A Cr atom occupying a Si lattice site in beta-trisilicon tetranitride (charge 0, spin 1, about Cs symmetry, nucleus: Si with 4 N at 1.73 Å, 3.04 Å from the atom with the most spin) was studied in HSE06 (remark: the isotropic part lacks core polarization), where its Fermi-contact hyperfine coupling a for silicon-29 equals -5.59 MHz and its silicon-29 dipolar hyperfine coupling constant (A∥ − A_iso)/2 equals -0.85 MHz. an O vacancy near where SiO2 meets the (1-100) face of 4H-SiC (3.2 Å into the amorphous SiO2 from interface 2, at a site bonded to 2 Si, Fermi level at the VBM of 4H-SiC, against O2 molecules) was studied in HISS (remark: one site in one model; not checked against measurements), where its formation energy of the +1 charge state equals 6.80 eV and its formation energy of the 0 charge state equals 6.74 eV. Within HSE06, the complex formed by a N atom occupying a C lattice site and a P atom occupying a C lattice site in 4H-carborundum (4H polytype, charge +1, spin 1/2, on the hexagonal site of C and the hexagonal site of C, about C1 symmetry, nucleus: Si with 3 C at 1.86 to 1.87 Å and 1 N at 1.88 Å, 3.14 Å from the atom with the most spin) (remark: sensitive to the k-mesh) is found to have a site spin magnetisation (Voronoi-cell integration) of 0.020 electrons, a site-projected net spin of s character (PAW sphere) of 0.002 electrons, a p-orbital spin population in the atom's PAW sphere of 0.007 electrons and an atomic d spin population ρ_d (PAW sphere) of 0.002 electrons. the gas-phase dissociative ionization e⁻ + GeCl(NH2)2 → GeCl(NH2)⁺ + NH2 + 2 e⁻ was studied in r²SCAN-D4//ωB97X-D3(BJ) (remark: not checked against measurements), where its thermochemical onset at 0 K equals 10.84 eV.